Computed values

According to ωB97M-V//ωB97X-D3(BJ), gaseous MoOCl(OEt) (name: chloro(ethoxo)oxomolybdenum) has a proportion of Mo 4d character in the vertically ionised molecular orbital of 65 %, a proportion of Cl 3p character in the vertically ionised molecular orbital of 16 %, a proportion of O 2p character in the vertically ionised molecular orbital of 15 % and a root-mean-square orbital radius r_rms of the electron removed by vertical ionization of 1.6 Å.
At the r²SCAN+rVV10 level, the reaction Hf(NMe2)4 → HfC4H12N2* + C2H6N* + C2H6N* (Hf(NMe2)4 = tetrakis(dimethylamido)hafnium) at a full inhibitor layer of butanethiol (bound by BuSH → C4H9S* + H*; 0.7 per nm²) on dried amorphous SiO2, with strained, exposed Si and 1.4 free OH per nm² (1.45 nm² cell) (remark: not checked against measurements; one patch of a glass that a learned potential made; the slab has a lower form) shows a reaction energy from the separated reactants to the adsorbed products of -2.04 eV.
According to r²SCAN+rVV10, Ir_4 cluster on TiN(111) with O at 100% of the next-layer N sites (most stable horizontal arrangement) (remark: an idealized termination; the flat form isn't level) has a minimum Ir-Ir interatomic distance in the cluster of 2.37 Å, a distance to the nearest surface O atom of 2.04 Å, a Q_Bader of the cluster of 0.76 e, a net Hirshfeld spin moment of the cluster of 2.3 μ_B and a binding energy of the cluster to the surface, relative to the free cluster in the same frozen geometry (positive if bound) of 3.49 eV.
At the RPBE//r²SCAN+rVV10 level, the reaction Zn* + 2 F* + H(Me2amd)(g) → Zn vacancy + ZnF(Me2amd)(g) + HF(g) (Me2amd = N,N'-dimethylacetamidinate) at a top Zn atom (originally bonded to 5 F) on (110) ZnF2 surface (surface unit cell of 1.65 nm²) (remark: r2SCAN+rVV10 missed its lab check on which materials etch) shows an overall ΔE per removed atom of 1.86 eV.
According to r²SCAN-D4/SMD//B3LYP-D4 with 12 explicit outer waters, the formation of [Ti(C3H6NO2)(OH)3(H2O)] from [Ti(OH)4(H2O)2] and C3H7NO2 in aqueous solution with release of 2 H2O (ligand, in any protonation state: L-alaninate) (remark: not checked against measurements, and ωB97M-V/SMD's mean absolute error on binding constants is 1.8 log units) has a base-10 logarithm of the equilibrium constant at 25 °C of 4.4.
According to G0W0@r²SCAN + r²SCAN relaxation energies, a substitutional Co impurity in diamond cubic Si (remark: less sure for a partly filled d or f shell; not converged with the cell's size; not checked against measurements) has a trap level Et − Ev (0/+) of 0.47 eV and an acceptor ionization energy (−/0) of 1.09 eV. In the lab, Si (Fd-3m) shows a defect level above the valence band of 0.4 eV (for Co, donor, substitutional, mean of 4 results) and a defect level above the valence band of 0.39 eV (for Co, acceptor).
According to HSE06 ΔSCF, an O atom (bonded to 1 H at 0.97 Å, 2 Hf at 2.17 to 2.27 Å and 1 Zn at 2.22 Å; bonded to the added H; 1.2 Å into the amorphous HfO2 from the interface) at an O vacancy with added H (charge +1; 0.4 Å into the amorphous HfO2 from the interface) in a stack of amorphous HfO2/amorphous In3GaZn2O8 heterostructure (remark: atoms' shifts narrowly missed their lab check; one small model of the interface; atoms move off their sites; the passivant doesn't stay bonded at the defect; includes this model's interface dipole) has an O 1s CLS vs. mean BE inside defect-free a-In3GaZn2O8 of 1.29 eV.
According to r²SCAN ΔSCF on HSE06 geometries, an O atom (bonded to 2 Si at 1.61 to 1.66 Å with an angle of 148°; 3.4 Å from the defect's centre; 1.3 Å into the amorphous SiO2 from the interface) at a Si dangling bond (backed by three Si, a model of the Pb1 centre) (charge -1; 0.9 Å into the Si from the interface) in a stack of model structure 2 for the SiO2-on-Si(001) system (remark: atoms' shifts narrowly missed their lab check; one small model of the interface) has an EB(O 1s, with defect) − EB(O 1s, same atom without defect) of -0.72 eV.
At the LAK on r²SCAN geometries level, a Zn atom (bonded to 4 O at 1.91 to 2.25 Å) in low-density amorphous structure of InGaZnO4 at 4.75 grams per cubic centimetre (defect-free, melt-quenched sample 8) (remark: such values missed their lab check; a learned potential made the glass) shows a ⁶⁷Zn quadrupolar coupling constant C_Q of 33.5 MHz.
According to LDA on r²SCAN+rVV10 geometries, an unsupported (111) nanosheet comprising 3 cationic layers of orthorhombic Pca21-HfO2 (P ∥ c, 4 H2O(ads) per face and 1 H⁺ transferred (+ face → − face) per 45 Å² cell) (remark: not checked against measurements) has a surface formation energy (mean of both faces, relative to the crystal and free H2O at 0 K) of -0.75 J m-2, a total energy referenced to the bulk monoclinic (P21/c) crystal and isolated H2O molecules at T = 0 K of -303.4 meV per cation, an E(parent bulk) − E(monoclinic P21/c bulk) of 48.6 meV per cation and a reaction energy per cell of the bare film taking up H2O (negative when exothermic) of -13.130 eV.
According to optB88-vdW//r²SCAN+rVV10, the reaction N-[C2H6ClSi]* + MoCl5 → N-MoCl4* + [C2H6ClSi]Cl at a full inhibitor layer of dichlorodimethylsilane (bound by SiMe2Cl2 + H* → SiC2H6Cl* + HCl; 2.6 per nm²), less one molecule per cell, on amorphous Si3N4 with 4.3 NH2 and 4.3 NH per nm² (1.16 nm² cell) (remark: not checked against measurements; a structure isn't fully relaxed; from a constrained structure, not a true saddle; its edge-sharing tetrahedra may be unusually reactive; one patch of a glass that a learned potential made; the slab has a lower form) has an apparent activation energy relative to the separated reactants of 3.06 eV and a surface reaction barrier starting from the adsorbed state of 4.36 eV.
At the RPBE//rev-vdW-DF2 level, the surface reaction cyclo[CH(SiCl)CHCHCHCH](ads) → Cp(ads) + SiCl(ads) on Si-terminated MnP-type RhSi(011) (b < a < c setting) shows an activation energy (Ea) relative to the adsorbed reactant state of 0.51 eV.
According to HSE06+rVV10 on r²SCAN+rVV10 geometries, one Ni atom on an unsupported 1H-MoS2 monolayer in which a single Mo is replaced with Nb (remark: the same calculation in r2SCAN+rVV10 missed its lab check) has a binding strength at the deepest site, measured from the isolated atom (positive if bound) of 3.59 eV and an energy at the most stable site relative to an adatom on the pristine sheet of -1.28 eV.
At the r²SCAN-D4/SMD//B3LYP-D4 with no outer waters and a literature proton hydration energy level, the dissociation of aqueous [Te(OH)6] into H⁺ and [TeO(OH)5]⁻ (remark: the same calculation in ωB97M-V/SMD missed its lab check; the method's mean absolute error on like measurements is 4.0 log units) shows a pK_a at 25 °C of 8.8.
According to RPBE, MgIn3 (Pm-3m) (remark: not checked against measurements) has a ballistic-limit conductance per cross-sectional area, current crossing the (001) plane of 0.755 ×10¹⁵ S/m², a ballistic-limit conductance per cross-sectional area, current crossing the (110) plane of 0.770 ×10¹⁵ S/m², a ballistic-limit conductance per cross-sectional area, current crossing the (111) plane of 0.760 ×10¹⁵ S/m² and an orientation-averaged ballistic conductance per unit area of 0.762 ×10¹⁵ S/m².
According to r²SCAN+rVV10, wurtzite AlN with La on 33.3% of the cation sites ((0001) film at +2% biaxial strain, one quasi-random Al32La16N48 cell, single domain) (remark: this method missed its lab check) has a piezoelectric strain coefficient d33,f of a clamped thin film, normal to the film plane of 5.83 pm/V.
According to DFT-r2SCAN, a Ga atom (bonded to 4 O; to 5 O without the defect; 3.94 Å from the defect) at an O vacancy (charge 0; the missing O was bonded to 2 Ga and 2 Zn; nearest metals Zn at 1.6 Å, Ga at 1.6 Å, Zn at 2.2 Å, Ga at 2.3 Å and Ga at 3.2 Å) in amorphous gallium-zinc oxide (5:1 Ga:Zn) (remark: not checked against measurements; a learned potential made the glass; with the core hole its sign may differ) has an initial-state gallium 1s core-electron binding energy minus its mean value in the film without defects of -0.40 eV and an initial-state Ga 1s core-level shift (CLS) from the same atom's binding energy in the pristine structure of -0.02 eV.
According to DFT-r2SCAN, an Rh atom inserted into amorphous SiO2 (energetically preferred site of each cell, arithmetic mean over cells) (remark: not checked against measurements; a learned potential made the glass; inside a band) has a trap level Et − Ev (2+/3+) of -1.09 eV.
According to transition-state theory on rev-vdW-DF2//r²SCAN+rVV10, the reaction Hf(NMe2)4 → C8H23HfN4* + H* (by C-H scission; Hf(NMe2)4 = tetrakis(dimethylamido)hafnium) at a full inhibitor layer of CF3COOH (bound by CF3COOH → C2O2F3* + ½ H2; 6.3 per nm²), less one molecule per cell, on bare Ru(0001) surface (supercell area 1.57 nm², p_gas = 10 Pa) (remark: not checked against measurements; the adsorbed precursor is ionized, so this holds only at about one per cell; with estimated vibrations) has an Arrhenius parameter Ea for the rate constant from the adsorbed state at 250 °C of 1.19 eV and a log10 of the forward rate constant from the adsorbed state (s⁻¹) at 250 °C of -2.8.
According to DFT (LDA), wurtzite AlN with Be on 16.7% of the cation sites and Zr on 16.7% of the cation sites (stress-free, one quasi-random Al32Be8Zr8N48 cell) has a static dielectric constant perpendicular to c at fixed strain of 10.95 and an εzz (static, z ∥ c) at constant strain of 16.89.
At the HSE06 on r²SCAN+rVV10 geometries level, planar-constrained hexagonal h-Al0.67Sc0.33N with 25% of the cations replaced by Ga (0 GPa, Al20Sc16Ga12N48 quasirandom supercell, single configuration) (remark: not checked against measurements) shows a ΔE relative to wurtzite of 138.6 meV per formula unit.
According to RPBE//r²SCAN+rVV10, the reaction MoO2Cl2 → MoOCl2* + O* on adsorbate-free (111) surface of CoSi2 whose outermost trilayer is Si-Co-Si (1.10 nm² surface unit cell) (remark: r2SCAN+rVV10 missed its lab check on barriers; a higher saddle may lie on the way; other bonds change too; the adsorbed molecule has a nearly broken bond) has a surface reaction barrier starting from the adsorbed state of 0.78 eV.
According to r²SCAN+rVV10, HCl on clean α-Al2O3(0001) (coverage 0.73 per nm², reacted: split into Cl (on Al) and H (on O), 1 Cl-H bond opened) has a total Bader charge of the atoms originally in the adsorbate of -0.23 e and a shift in the local vacuum level above the surface upon adsorption of 0.66 eV.
According to DFT-r2SCAN, Si vacancy (V_Si) diffusion in Ti3SiC2 (P6_3/mmc) (matrix self-diffusion) has a defect relaxation volume in the ground state of -0.1 Å^3 and a saddle-point relaxation volume of 2.0 Å^3.
According to r²SCAN+rVV10, the reaction HCl(g) → Cl(surface) + 1/2 H2(g) on Cl-adsorbed NiSi(010) (10.6 atoms/nm² on the bare surface, Pnma setting with b shortest) (surface unit cell of 1.13 nm²) (remark: not checked against measurements; a rebuilt layer, which a real surface needn't reach; the starting surface has a lower form) has an avg. reaction energy, zero to current coverage of -1.11 eV.
At the r²SCAN-D4//ωB97X-D3(BJ) level, gaseous PGMEA (name: 1-methoxy-2-propyl acetate) (remark: not checked against measurements; not a one-electron transition, so may not be a spectrum's first strong band; the ion is at best metastable) shows a vertical electron detachment energy of the weakly bound anionic fragment complex of 3.25 eV.
According to DD-PBE0 on HSE06 geometries, Ni on Si's site in 4H-SiC (P63mc) (4H polytype, charge 0, spin 1, on the hexagonal site of Si, about Cs symmetry, nucleus: Si with 4 C at 1.88 to 1.89 Å, 3.1 Å from the atom with the most spin, mean of 2 alike) (remark: the isotropic part lacks core polarization) has an isotropic part of the ²⁹Si hyperfine tensor of -5.90 MHz and an anisotropic HF interaction constant b for ²⁹Si (defined by A∥ = a + 2b) of -0.80 MHz.
According to PBE0-D3(BJ)/SMD//B3LYP-D4, the aqueous cleavage of the Si-O bond of SiH-O at a corner of the cage Si4O6, whose other corners bear H (a cluster model of hydrogen silsesquioxane) by H3PO4 (extra explicit waters: 3, etchant: 1 M, mechanism: associative) (remark: this method missed its lab check) has a ΔG(separated reactants → reactant complex) at 25 °C of 29.7 kJ/mol, a Gibbs energy of the addition intermediate at 25 °C measured from the isolated reactants of 35.3 kJ/mol, a G(TS2) − ΣG(isolated reactants) for Si–O bond breaking with 2 H transfers at 25 °C of 37.9 kJ/mol and a ΔG of the product complex vs. separated reactants (25 °C) of -61.5 kJ/mol.
At the DFT-r2SCAN level, a substitutional Re impurity in diamond-cubic Ge (Fd-3m) (total magnetic moment 1 μB for q = 0 and 0 μB for q = -1) (remark: one charge would lose its carrier to a band; this method missed its lab check) shows an acceptor ionization energy (−/0) of -0.05 eV and a trap depth Ec − Et (−/0) of 0.50 eV.
At the RPBE//rev-vdW-DF2 level, the reaction Al(N(CH3)2)3Br* → Al(N(CH3)2)3* + Br* on Al-terminated Al3Ti(110) (remark: this method puts whole depositions too far uphill) shows a reaction energy for separately adsorbed reactants and products of -0.50 eV.
At the DFT-r2SCAN level, a substitutional Ti impurity at the La site in hexagonal La2O3 (P-3m1) (ground-state configuration in each charge state) (remark: not checked against measurements) shows a relaxation volume in charge state 0 of -4.1 Å^3.
At the RPBE ΔSCF on r²SCAN+rVV10 geometries level, a C atom (bonded to H, 2 C and Mg; one of 4 alike) of intact adsorbed MgCp2 on bare Cu(111) (coverage 1.14 per nm²) (remark: its lab check passed, but had no case like this; partly dissociated, with a bond stretched by over 18%; at best metastable, as a reacted form is lower) shows a C 1s binding energy (referenced to the Fermi level, calibrated to one measured line) of 284.06 eV.